Sr2PbSe3 (space group No. 139) was studied in r2SCAN+rVV10, where its highest hole effective mass in any crystal direction equals 38.71 m_0, its separation ΔE between the top valence band and the next lower band at the hole band edge equals 1.07 eV, its minimum energy separation to the next conduction band for states near the CBM equals 0.95 eV, its minimum energy spacing between the highest and second-highest valence bands near the band edge equals 1.00 eV, its magnitude of the exchange splitting of the conduction band edge equals 0.00 eV and its energy separation between the VBM and the opposite-spin valence band edge equals 0.00 eV. Within DFT (r2SCAN), LiCrS2 (space group No. 160) is found to have a highest hole effective mass in any crystal direction of 2.76 m_0, a separation ΔE between the top valence band and the next lower band at the hole band edge of 0.07 eV, a minimum energy separation to the next conduction band for states near the CBM of 0.13 eV and a minimum energy spacing between the highest and second-highest valence bands near the band edge of 0.00 eV.